DFT results

crystal & symmetry & system & functional & highest spin moment of any atom [Bohr magnetons] \\
\hline
VInSbF6 & P3 & - & rVV10 & 2.282 \\
thallium iron bromide TlFeBr$_3$ & Pnma & (001) surface plane, t$_{film}$ = 7.5 Å & r²SCAN & 3.586 \\